DFT results

formula, system, theory, remark, result
"AlN(10-10), with one NH2 on each top Al and one H on each top N", "band of the symmetric N-H stretch of weakly hydrogen-bonded NH2 bonded to Al (6 modes per cell) at the reacting site before the step N-H* + HfCl4 → N-HfCl3* + HCl, 0.9 nm² cell", HSE06-D3(BJ), not checked against measurements, IR intensity per cell from the dynamic dipole normal to the surface 3.9 km/mol
"hydroxylated α-Al2O3(0001), with 15.3 bridging OH per nm²", "band of the bend of OH bonded to two Al (3 modes per cell) at the reacting site after the step O-H* + SiCl4 → O-SiCl3* + HCl, 1.4 nm² cell", PBEsol, "not checked against measurements; the product may have lower forms; less sure, as it couples to atoms that were held; rough, from few k-points", IR intensity per cell summed over both in-plane directions 700 km/mol
hydrogen-terminated silicon (111) with one hydrogen atom on every surface atom, "band of the bend of SiH bonded to three Si (10 modes per cell) at the reacting site before the step Si-H* + SiMe3(NMe2) → Si-SiMe3* + HNMe2, 1.2 nm² cell", PBEsol, not checked against measurements, IR intensity per cell from the dynamic dipole normal to the surface 0.0 km/mol
clean GaN(0001)-2×2 with Ga adatoms, "band of the wag of H bonded to two Ga (mixed with the bend of GaH bonded to three N; one mode per cell) at the reacting site after the step H2(g) → H* + H* (at an adatom and the nearest rest atom (bare Ga and bare Ga)), 1.0 nm² cell", r²SCAN+rVV10, "not checked against measurements; the product may have lower forms; less sure, as it couples to atoms that were held", IR intensity per cell from the dynamic dipole normal to the surface 0.0 km/mol
OH-terminated α-cristobalite SiO₂(101) with 4.9 single Si-OH groups per nm², "band of the bend of OH bonded to Si (mixed with the Si-O stretch of OH bonded to Si; motion of the slab's own bonds; the higher in wavenumber of 2 such; one mode per cell) at the reacting site after the step O-HfCl3* + H2O → O-HfCl2(OH)* + HCl (earlier: HfCl4 binds at O-H and loses Cl as HCl), 1.6 nm² cell", rev-vdW-DF2, not checked against measurements; the product may have lower forms, IR intensity per cell from the dynamic dipole normal to the surface 0.0 km/mol
β-phase Si₃N₄ (0001) surface with areal densities of 6.0 NH₂/nm² and 6.0 NH/nm², "band of the antisymmetric deformation of CH3 bonded to N (mixed with the antisymmetric deformation of CH3 bonded to C; scissor of CH2 bonded to C and N; 6 modes per cell) at the reacting site after the step N-H* + Hf(NEtMe)4 → N-Hf(NEtMe)3* + HNEtMe, 1.5 nm² cell", PBEsol, "not checked against measurements; the product may have lower forms; rough, from few k-points", IR intensity per cell summed over both in-plane directions 43 km/mol
bare monoclinic HfO2(-111), "band of the symmetric N-C stretch of CH3 bonded to N (mixed with the rock of CH3 bonded to N; one mode per cell) at the reacting site after the step SiMe3(NMe2) → SiMe3* + NMe2*, 1.3 nm² cell", r²SCAN+rVV10, not checked against measurements; the product may have lower forms, IR intensity per cell from the dynamic dipole normal to the surface 0.9 km/mol
Ge(100)-(2×1) surface made up of H–Ge–Ge–OH dimers with all OH groups on one side of the row, "band of the antisymmetric C-H stretch of CH2 bonded to C and N (2 modes per cell) at the reacting site after the step O-H* + Hf(NEtMe)4 → O-Hf(NEtMe)3* + HNEtMe, 1.3 nm² cell", r²SCAN+rVV10, "not checked against measurements; this method's intensities are noisy on Si and Ge, and weak ones by twofold or more; the product may have lower forms", IR intensity per cell from the dynamic dipole normal to the surface 23 km/mol
H/Si₀.₅Ge₀.₅(100)-(2×1) with two H per dimer (one on each atom), "band of the symmetric Mo-O stretch of O bonded to Mo (one mode per cell) at the reacting site after the step Si-H* + MoO2Cl2 → Si-MoO2Cl* + HCl, 1.2 nm² cell", PBEsol, "not checked against measurements; one random arrangement of the alloy; the product may have lower forms; rough, from few k-points", IR intensity per cell summed over both in-plane directions 110 km/mol